[B3LYP-D4/C-PCM with 12 explicit outer waters] monoanion [Ge(C2O4)(OH)3(H2O)]⁻ in water solution, octahedral, singlet, ligand bound by 2 carboxyl O; ligand, in any protonation state: oxalate: average distance from germanium to the coordinated carboxyl oxygen = 1.982 Å, mean bond length ⟨Ge–OH⟩ = 1.847 Å, Ge–water bond distance (avg.) = 2.023 Å, number of H-bonds donated to outer-shell waters = 5, number of HOH···solute hydrogen bonds from the outer waters = 7